Calculated properties

Formula; System; Functional; Remark; Ea for desorption of the gaseous product (Arrhenius, 250 °C) [eV]; 250 °C desorption rate constant of the gaseous product, as log10(k/s⁻¹)
amorphous HfO2 with 6.7 OH per nm²; reaction OH* + BuSH → SBu* + H2O (BuSH = butanethiol), 1.19 nm² cell, gas at 10 Pa; transition-state theory on optB88-vdW//r²SCAN+rVV10; "not checked against measurements; one patch of a glass that a learned potential made"; 0.82; 8.6
non-crystalline SiO2 with 4.1 surface OH groups per square nanometer; "reaction O-H* + Mo(MeCp)(CO)2(NO) → O-Mo(CO)2(NO)* + MeCpH (Mo(MeCp)(CO)2(NO) = dicarbonyl(methylcyclopentadienyl)(nitrosyl)molybdenum) at a full inhibitor layer of bis(dimethylamino)dimethylsilane (bound by SiMe2(NMe2)2 + H* → SiC4H12N* + C2H7N; 2.1 per nm²), less one molecule per cell,, lateral cell area 1.45 nm², under 10 Pa of gas"; transition-state theory on HSE06-D3(BJ)//r²SCAN+rVV10; "not checked against measurements; one patch of a glass that a learned potential made; the reference layer relaxed to a lower form; the slab has a lower form; with estimated vibrations"; 0.98; 8.2